Computed values

Formula; Symmetry; System; Method; Theoretical E_g^dir [eV]
CdZn3S2Te2; Cmm2, No. 35; +1% biaxial strain in the (010) plane; PBE+D3; 0.825